Computed values

the gas-phase abstraction MoI4 + SiH3 → MoI3 + SiH3I was studied in transition-state theory with Eckart tunneling on ωB97M-V//ωB97X-D3(BJ) (remark: not checked against measurements; in ωB97M-V at 300 °C it's limited by collisions, so only an upper bound; overstated, as the saddle lies below the reactants), where its log10 of the reaction probability per collision (100 °C, high-pressure limit) equals 0.0, its log10 of the reaction probability per collision (200 °C, high-pressure limit) equals 0.0, its log10 of the reaction probability per collision (300 °C, high-pressure limit) equals 0.0 and its log10 of the reaction probability per collision (400 °C, high-pressure limit) equals 0.0. A surface Mo atom (bonded to O and 10 Mo, and to N of the adsorbate; 1.0 Å below the adsorbate-free surface's top heavy atom) beside intact adsorbed HNMe2 on 0.5 ML O(3-fold hollow)/Mo(110)-(2×1) (θ = 0.89 nm⁻²) was studied in r2SCAN+rVV10, where its bond length Mo-O equals 2.08 Å, its shortest bond length Mo-Mo equals 2.61 Å, its longest bond length Mo-Mo equals 3.29 Å and its bond length Mo-N (to the adsorbate) equals 2.38 Å. Within r2SCAN+rVV10//rev-vdW-DF2, the loss of one H atom from adsorbed CH₃CH₂CH₃ to the Ru(101̄1) surface, leaving CH₃CH₂CH₂* and H* (remark: not checked against measurements) is found to have a reaction energy (each species adsorbed separately) of -0.68 eV. Within r2SCAN + one-dimensional multiphonon theory with HSE06 coupling, K in an interstitial position (Kᵢ) in alpha-quartz SiO₂ in P3₂21, No. 154 (spin-polarized, total moment 1 μB at charge state 0 and 0 μB at charge state -1, not the lowest-energy structure but a metastable one at charge state 0) (remark: one charge is never the lowest (negative U); near or past the s-wave limit, so it only shows fast capture; depends on where the coupling is taken; such values missed their lab check badly, and real capture can be far faster) is found to have a direct multiphonon capture cross-section at 300 K (electron capture at charge 0) of 2.6e-13 cm². A Zn atom (bonded to 4 O; 3.71 Å from the defect) at an O vacancy (charge +2; the missing O was bonded to 1 Ga and 2 Zn; nearest metals Zn at 1.9 Å, Ga at 2.1 Å, Zn at 2.6 Å, Zn at 2.8 Å and Zn at 3.3 Å) in amorphous InGaZnO4 was studied in r2SCAN (remark: not checked against measurements; a learned potential made the glass; without the cell's charged background, about 0.2 eV higher per unit of positive charge; with the core hole its sign may differ), where its initial-state Zn 1s binding-energy shift (relative to its element's mean in the defect-free film) equals 0.40 eV and its initial-state Zn 1s binding-energy shift (relative to the same atom without the defect) equals 0.14 eV. A vacancy on the O sublattice (V_O) in β-Ga₂O₃ in C2/m, No. 12 (on O bonded to 4 Ga at 2.01 Å on average, magnetization 0 μB per cell at charge +2 and 1 μB per cell at charge +1, not the lowest-energy form at charge +1) was studied in HSE06 (remark: one charge is never the lowest (negative U); the host also self-traps holes; such energies were too low in their lab check), where its vertical emission energy if radiative (hole capture at charge +1) equals 2.85 eV. Within TASK, an N vacancy near the interface of Si₃N₄ on polar Al₀.₂₅Ga₀.₇₅N surfaces (N-face (0001̄) Al₀.₂₅Ga₀.₇₅N/a-Si₃N₄ interface 2, site 1.8 Å into the Si₃N₄, bonded to 3 Si) (remark: one site in one model; a metastable level in HSE06; the carrier is trapped on other atoms nearby; the same calculation in HSE06 missed its lab check) is found to have a transition level above valence band of Al0.25Ga0.75N (0/-1) of 1.32 eV. Within rev-vdW-DF2//r2SCAN+rVV10, the etch step (*Si)SiH(OH)2 + HCl(g) → *SiH + SiHCl(OH)2(g) (HCl breaking the last Si-Si back bond) on slab of Si(111) whose top-layer atoms are each capped with one H (cell area 1.15 nm²) (remark: r2SCAN+rVV10 missed its lab check on barriers) is found to have an activation barrier (from the adsorbed state) of 1.16 eV, a transition-state energy (relative to the separated reactants) of 0.88 eV and a reverse barrier (from the adsorbed products) of 1.87 eV. gaseous GeHF3 (name: trifluorogermane) was studied in ωB97X-D3(BJ), where its Hirshfeld charge on the Ge atom equals 0.66 e, its Hirshfeld charge on the H atom equals 0.00 e and its Hirshfeld charge on each F atom equals -0.22 e. Within r2SCAN+rVV10, tetragonal (P42/nmc) ZrO2 with Si on 6.25% of the cation sites (clamped to the polar phase's (001) plane at -1% biaxial strain, in its own lowest orientation, one quasi-random Zr30Si2O64 cell) (remark: this method missed its lab check; the tetragonal cell is distorted, and is tetragonal only on average) is found to have a mean static permittivity (at fixed strain) of 34.2, a static permittivity normal to the film (at fixed strain, with its fourfold axis in the film's plane) of 39.7, a lowest principal static permittivity (at fixed strain) of 18.9, a middle principal static permittivity (at fixed strain) of 38.5 and a highest principal static permittivity (at fixed strain) of 45.3. Within CCSD(T)//ωB97X-D3(BJ), the gas-phase dissociative ionization e⁻ + Se(iPr)2 → Se(iPr)⁺ + iPr + 2 e⁻ (remark: not checked against measurements) is found to have a thermochemical threshold energy at 0 K of 11.16 eV. the reaction SiIN(CH3)2* → SiN(CH3)2* + I* on Si/Ti-terminated C54-TiSi2(131) (axes a < b < c) was studied in RPBE//rev-vdW-DF2 (remark: a bond is so stretched that an adsorbate may be little more than its pieces; the barrier may be far too high, as the path may not begin at the reactant's lowest pose; the path may not begin at the reactant's pose; the saddle is mainly another motion than the bond's breaking), where its activation barrier from the adsorbed reactant equals 1.32 eV. a 5-atom Ir cluster on Co(0001) (lowest flat-lying form) was studied in RPBE, where its shortest Ir-Ir distance within the cluster equals 2.47 Å, its shortest distance to a surface Co atom equals 2.38 Å, its net Bader charge on the cluster equals -1.34 e, its net Hirshfeld spin moment on the cluster equals 3.9 μB and its adhesion energy against the free cluster frozen in this shape (positive if bound) equals 12.23 eV. Within PBEsol, (Ca, Zr)-codoped GaN in the rocksalt structure (4.17% and 4.17% of cation sites, respectively) (unstressed, disorder represented by a single Ga₄₄Ca₂Zr₂N₄₈ quasirandom cell) (remark: not checked against measurements) is found to have a lattice constant a of 4.270 Å. Within harmonic transition-state theory on rev-vdW-DF2, CHOH_ad → COH_ad + H_ad on RhSi(011) (MnP-type, Si-terminated, axes b < a < c) (remark: this method missed its lab check on barriers) is found to have a log10 of the forward rate constant in s⁻¹ (200 °C) of -0.4, a log10 of the forward rate constant in s⁻¹ (300 °C) of 2.0, a log10 of the forward rate constant in s⁻¹ (400 °C) of 3.7 and a log10 of the backward rate constant in s⁻¹ (300 °C, per site at unit coverages) of 7.9. Al on the W site at the (114)[11̄0] symmetric tilt grain boundary in C11b WSi₂ (A = 0.82 nm² per solute) was studied in PBEsol (remark: not checked against measurements), where its Rice-Wang change in the work of separation per solute atom (negative if embrittling) (solute at its most stable site on either fracture surface) equals -1.69 eV. Within HSE06, La on the Zr site (La_Zr) in monoclinic ZrO₂ (charge +1, spin 1, about C1 symmetry, nucleus: Zr with 7 O at 2.03 to 2.45 Å, 2.06 Å from the atom with the most spin) (remark: a lower, rearranged state exists; the isotropic part is numerically unsure by about 3 MHz; the isotropic part lacks core polarization) is found to have a principal ⁹¹Zr hyperfine value (smallest in size) of 6.40 MHz, a principal ⁹¹Zr hyperfine value (middle in size) of 7.24 MHz and a principal ⁹¹Zr hyperfine value (largest in size) of 8.14 MHz. Ni-Al divacancy in NiAl in Pm3̄m, No. 221 was studied in RPBE (remark: not checked against measurements; its lowest form is 2 × Ni vacancy plus Ni on Al's site), where its binding energy (positive if they attract) (2 × Ni vacancy and Ni on Al's site) equals 0.20 eV. Within PBE0-D3(BJ)//ωB97X-D3(BJ), the gas-phase dissociative ionization e⁻ + Ti(NMe2)(OH)2 → Ti(NMe2)(OH)⁺ + OH + 2 e⁻ (remark: not checked against measurements) is found to have a thermochemical threshold energy at 0 K of 11.28 eV. an isolated neutral Ca–Sn atom pair (best candidate found for the electronic ground state) was studied in scalar-relativistic r2SCAN, where its energy of the next electron configuration found above the lowest (1.2 Å apart) equals 0.35 eV, its energy of the next electron configuration found above the lowest (1.3 Å apart) equals 0.80 eV, its energy of the next electron configuration found above the lowest (1.4 Å apart) equals 0.92 eV, its energy of the next electron configuration found above the lowest (1.5 Å apart) equals 0.87 eV, its energy of the next electron configuration found above the lowest (1.6 Å apart) equals 0.78 eV and its energy of the next electron configuration found above the lowest (1.8 Å apart) equals 0.45 eV. the reaction CHCHCHC* → CHCHC* + CH* on Pt(111) was studied in harmonic transition-state theory on rev-vdW-DF2 (remark: this method missed its lab check on barriers), where its log10 of the forward rate constant in s⁻¹ (200 °C) equals 1.1, its log10 of the forward rate constant in s⁻¹ (300 °C) equals 3.1, its log10 of the forward rate constant in s⁻¹ (400 °C) equals 4.5 and its log10 of the backward rate constant in s⁻¹ (300 °C, per site at unit coverages) equals 1.6. Within PBEsol, La on Ga's site in zinc-blende GaAs in F-43m (neutral, La relaxed off the site) (remark: from a small supercell, whose images affect the defect strongly) is found to have a distance from La to As (the 3 nearest As among the neighbors of La and of its starting site) of 2.77 Å, a stretching force constant between La and As (the 3 nearest As among the neighbors of La and of its starting site) of 7.3 eV/Å², a distance from La to Ga (the 3 nearest Ga among the neighbors of La and of its starting site) of 3.25 Å, a stretching force constant between La and Ga (the 3 nearest Ga among the neighbors of La and of its starting site) of 2.0 eV/Å², a distance from La to As (the 4th nearest As among the neighbors of La and of its starting site) of 3.25 Å and a stretching force constant between La and As (the 4th nearest As among the neighbors of La and of its starting site) of 1.2 eV/Å². Within r2SCAN, vacancy-compensated Sr-doped Hf₀.₅Zr₀.₅O₂ (monoclinic, P21/c) with 3.12% Sr on cation sites and 1.56% vacancies on O sites (epitaxial constraint: polar phase (111), biaxial strain 0%, orientation of lowest energy for this phase, 1 SQS, Zr₁₆Hf₁₅SrO₆₃) (remark: not checked against measurements; the monoclinic phase is strongly distorted) is found to have a shortest edge of the pseudocubic cell of 5.094 Å, a middle edge of the pseudocubic cell of 5.192 Å and a longest edge of the pseudocubic cell of 5.432 Å. gaseous SnF(OH)2 (name: fluorodihydroxotin) was studied in ωB97X-D3(BJ), where its Hirshfeld charge on the Sn atom equals 0.68 e, its Hirshfeld charge on the F atom equals -0.31 e, its Hirshfeld charge on each hydroxo ligand equals -0.18 e, its Hirshfeld spin population on the Sn atom equals 0.61, its Hirshfeld spin population on the F atom equals 0.08 and its Hirshfeld spin population on each hydroxo ligand equals 0.16.